Simulation summary

An ultrathin sheet of PtTiSe2Te2 (space group Cm) (layer count 1) was studied in r2SCAN+D3(BJ), where its mean distance to the nearest neighbour equals 2.544 Å, its height between the outermost atoms equals 3.334 Å, its lattice constant a equals 3.731 Å and its lattice constant b equals 6.250 Å.
The (11-20) surface of NiTeSe (space group P3m1) (5.6 Å film) was studied in DFT-PBEsol, where its mean distance to the nearest neighbour equals 2.358 Å, its distance between the film's outermost nuclei equals 3.754 Å and its shortest distance between two atoms equals 2.293 Å.
Within DFT-PBE, the (11-20) surface of GaAl2AsSb2 (space group P3m1) (6.4 Å film) is found to have a mean distance to the nearest neighbour of 2.578 Å, a distance between the film's outermost nuclei of 4.977 Å and a shortest distance between two atoms of 2.450 Å.
Within DFT-PBEsol, the (11-20) facet of BeGePAs (space group R3m) (9.4 Å thick layer) is found to have a mean distance to the nearest neighbour of 2.221 Å, a distance between the film's outermost nuclei of 8.139 Å and a shortest distance between two atoms of 2.146 Å.
Within DFT-PBEsol, the (11-20) facet of AlIn2Sb2As (space group P3m1) (6.6 Å thick layer) is found to have a mean distance to the nearest neighbour of 2.655 Å, a distance between the film's outermost nuclei of 5.222 Å and a shortest distance between two atoms of 2.619 Å.
The (11-20) facet of Ni2Ge (space group P63/mmc) (7.9 Å thick layer) was studied in DFT-PBEsol, where its mean distance to the nearest neighbour equals 2.349 Å, its distance between the film's outermost nuclei equals 6.188 Å and its shortest distance between two atoms equals 2.256 Å.
The (001) surface of Mg6SiSn2 (space group Immm) (14.0 Å film) was studied in DFT-PBEsol, where its mean distance to the nearest neighbour equals 2.783 Å, its distance between the film's outermost nuclei equals 11.94 Å and its shortest distance between two atoms equals 2.691 Å.
Within PBE+D3(BJ), an ultrathin sheet of CuSnO2 (space group P4mm) (3-layer stack) is found to have a mean distance to the nearest neighbour of 2.021 Å, a height between the outermost atoms of 10.22 Å and a mean spacing of the layers of 4.340 Å.
Within DFT-PBE, the (11-20) facet of SnPbSSe (space group R3m) (8.5 Å thick layer) is found to have a mean distance to the nearest neighbour of 2.720 Å, a distance between the film's outermost nuclei of 6.632 Å and a shortest distance between two atoms of 2.640 Å.
Within DFT-PBEsol, the (110) facet of Pb2TeS (space group P4/mmm) (6.3 Å thick layer) is found to have a mean distance to the nearest neighbour of 2.829 Å, a distance between the film's outermost nuclei of 3.595 Å and a shortest distance between two atoms of 2.636 Å.
Within DFT-r2SCAN, the (11-20) facet of Sn2SeTe (space group R-3m) (4.3 Å thick layer) is found to have a mean distance to the nearest neighbour of 2.804 Å, a distance between the film's outermost nuclei of 2.115 Å and a shortest distance between two atoms of 2.749 Å.
Within DFT-PBE, the (110) facet of CoRuSi2 (space group P4/mmm) (8.2 Å thick layer) is found to have a mean distance to the nearest neighbour of 2.379 Å, a distance between the film's outermost nuclei of 6.239 Å and a shortest distance between two atoms of 2.273 Å.
Within DFT-PBEsol, the (10-10) facet of wurtzite BP (11.0 Å thick layer) is found to have a mean distance to the nearest neighbour of 1.912 Å, a distance between the film's outermost nuclei of 9.190 Å and a shortest distance between two atoms of 1.825 Å.
The (100) surface of Cd2ZnS2Se (space group Imm2) (6.1 Å film) was studied in DFT-PBEsol, where its mean distance to the nearest neighbour equals 2.376 Å, its distance between the film's outermost nuclei equals 4.354 Å and its shortest distance between two atoms equals 2.241 Å.
An ultrathin sheet of SnGe3S5Se3 was studied in DFT-PBEsol, where its mean distance to the nearest neighbour equals 2.458 Å, its height between the outermost atoms equals 3.253 Å, its lattice constant a equals 3.525 Å, its lattice constant b equals 12.19 Å, its mean distance from Sn to its 6 nearest neighbours equals 2.585 Å and its mean distance from Ge to its 6 nearest neighbours equals 2.474 Å.
The (001) facet of InTa4Te4Se4 (space group F-43m) (5.6 Å thick layer) was studied in DFT-PBE, where its mean distance to the nearest neighbour equals 2.640 Å, its distance between the film's outermost nuclei equals 3.307 Å and its shortest distance between two atoms equals 2.514 Å.